| Compound | Case | Method | Remark | Result |
|---|---|---|---|---|
| vacant N site close to the coherent, pseudomorphic Al0.25Ga0.75N/GaN(0001) interface | 6.0 Å into the Al0.25Ga0.75N from interface 1, the Ga face, (0001), of GaN against Al0.25Ga0.75N, total charge +2, reaction: H in the N vacancy → the vacancy + H on a nearby anion | DFT-r2SCAN | one path at one site in one model; not checked against measurements | E_a (forward) 2.16 eV; barrier height for the reverse reaction 0.72 eV; ΔE = E_final − E_initial 1.44 eV |
| V_O centre in the near-interface region of Al2O3 on cation-terminated In0.5Ga0.5As(001) | 2.0 Å into the amorphous Al2O3 from interface 1, the upper cation-terminated (001) face of In0.5Ga0.5As against Al2O3, total charge 0, reaction: the O vacancy + H2 → 2 H on its cations | DFT-HSE06 | one path at one site in one model; not checked against measurements | E_a (forward) 0.69 eV; barrier height for the reverse reaction 1.80 eV; ΔE = E_final − E_initial -1.11 eV |
| an O vacancy near the interface of amorphous Y2O3 on amorphous SiO2 | 0.7 Å into the amorphous Y2O3 from interface 1, total charge 0, reaction: the O vacancy + H2 → 2 H on its cations | r²SCAN+rVV10 | one path at one site in one model; the H2 is bound to the site; the start is hardly a minimum; not checked against measurements | E_a (forward) 0.03 eV; ΔE = E_final − E_initial -1.19 eV |
| oxygen vacancy (V_O) in the vicinity of the Al2O3/GaN(0001) interface | 4.8 Å into the amorphous Al2O3 from interface 1, the Ga face, (0001), of GaN against Al2O3, total charge +2, reaction: H in the O vacancy + H on a nearby anion → the vacancy + H2 | HISS | one path at one site in one model; not checked against measurements | E_a (forward) 1.30 eV; barrier height for the reverse reaction 0.41 eV; ΔE = E_final − E_initial 0.89 eV |
| dangling-bond center on nitrogen bonded to two silicon atoms in the interfacial region of SiO2 on Si3N4 | 2.8 Å into the amorphous Si3N4 from interface 2, total charge 0, reaction: N-H → bare N + H on a nearby anion | DFT-HSE06 | one path at one site in one model; not checked against measurements | E_a (forward) 1.58 eV; barrier height for the reverse reaction 0.09 eV; ΔE = E_final − E_initial 1.49 eV |
| O dangling bond (backed by three Hf) near the interface of amorphous HfO2 on monolayer MoS2 | 1.4 Å into the amorphous HfO2 from interface 2, total charge 0, reaction: O-H → bare O + H on a nearby anion | HISS | one path at one site in one model; not checked against measurements | E_a (forward) 0.35 eV; barrier height for the reverse reaction 0.46 eV; ΔE = E_final − E_initial -0.12 eV |
| near-interface trivalent germanium (two Ge back bonds, one O back bond), HfO2 on Ge(001) | 0.4 Å into the Ge from interface 2, the lower (001) face of Ge against HfO2, total charge 0, reaction: Ge-H → bare Ge + H on a nearby anion | DFT-r2SCAN | one path at one site in one model; not checked against measurements | E_a (forward) 0.19 eV; barrier height for the reverse reaction 0.99 eV; ΔE = E_final − E_initial -0.80 eV |
| a Si dangling bond (backed by three Si) near the interface of HfO2 on Si(001) | 0.7 Å into the Si from interface 2, the lower (001) face of Si against HfO2, total charge -1, reaction: Si-H + H in a bond of the channel → bare Si + H2 | HISS | one path at one site in one model; only one step of a longer route, starting from an intermediate; the same calculation in HSE06 missed its lab check | E_a (forward) 1.11 eV |
| oxygen vacancy (V_O) in the vicinity of the Al2SiO5/GaN(0001) interface | 1.1 Å into the amorphous Al2SiO5 from interface 2, the N face, (000-1), of GaN against Al2SiO5, total charge +1, reaction: H in the O vacancy → the vacancy + H on a nearby anion | DFT-HSE06 | one path at one site in one model; may include a change elsewhere in the stack; not checked against measurements | E_a (forward) 2.31 eV; barrier height for the reverse reaction 1.86 eV; ΔE = E_final − E_initial 0.45 eV |
| threefold-coordinated Ga atom with one dangling bond and three N neighbours, near the interface between SiO2 and the polar faces of Al0.25Ga0.75N | 0.6 Å into the Al0.25Ga0.75N from interface 1, the metal face, (0001), of Al0.25Ga0.75N against SiO2, total charge 0, reaction: among the atoms of Ga-H + HF, a step that breaks Ga-H and F-H and forms Al-F and H-H | DFT-r2SCAN | one path at one site in one model; a more direct path may be much lower; an end point may not be fully relaxed; the path dips below its start; not checked against measurements | E_a (forward) 0.09 eV |
| Si dangling bond back-bonded to one Ge, one O and one Si near the interface of HfO2/SiO2 on Si0.75Ge0.25(001) pseudomorphically strained to Si | 0.6 Å into the Si0.75Ge0.25 from interface 1, the upper (001) face of Si0.75Ge0.25 against SiO2, total charge -1, reaction: Si-H + H in a bond of the channel → bare Si + H2 | DFT-HSE06 | one path at one site in one model; the bonds that change differ from those named; only one step of a longer route, starting from an intermediate; this method missed its lab check | E_a (forward) 1.24 eV; barrier height for the reverse reaction 0.82 eV; ΔE = E_final − E_initial 0.42 eV |
| O vacancy near the interface of Al-doped HfO2/SiO2 on Si(001) | 0.8 Å into the amorphous SiO2 from interface 2, the first interface of SiO2 with HfO2, total charge 0, reaction: Si-Si + HF → Si-F + H-Si | HISS | one path at one site in one model; may include a change elsewhere in the stack; not checked against measurements | E_a (forward) 0.94 eV; barrier height for the reverse reaction 2.50 eV; ΔE = E_final − E_initial -1.56 eV |
| undercoordinated In with one dangling bond, two bonds to P and one to O near the interface of Al2O3-capped, In-terminated InP(001) | 0.4 Å into the InP from interface 2, the lower cation-terminated (001) face of InP against Al2O3, total charge 0, reaction: In-H + H2O → In-OH + H2 | RPBE | one path at one site in one model; an end point may not be fully relaxed; the path dips below its start; not checked against measurements | E_a (forward) 0.72 eV; ΔE = E_final − E_initial -0.58 eV |
| Ge_2Si≡Ge• near SiO2 on relaxed Si0.25Ge0.75(001) | 0.5 Å into the Si0.25Ge0.75 from interface 2, total charge 0, reaction: Ge-H + H2O → Ge-OH + H2 | r²SCAN+rVV10 | one path at one site in one model; not checked against measurements | E_a (forward) 2.07 eV |
| a C dangling bond (backed by three Si) near the interface of SiO2 on the polar faces of 4H-SiC | 0.8 Å into the 4H-SiC from interface 2, the C face, (000-1), of 4H-SiC against SiO2, total charge 0, reaction: C-F → bare C + F in a nearby bond | DFT-HSE06 | one path at one site in one model; a lower spin state wasn't relaxed; not checked against measurements | E_a (forward) 4.74 eV |
| a Si dangling bond (backed by two Si and one O) near the interface of Al2O3 on Si(001) | 0.6 Å into the Si from interface 1, the upper (001) face of Si against Al2O3, total charge 0, reaction: among the atoms of Si-H + HCl, a step that breaks Si-H and O-H and forms Si-Cl, Al-O and H-H | DFT-HSE06 | one path at one site in one model; a more direct path may be much lower; not checked against measurements | E_a (forward) 1.19 eV |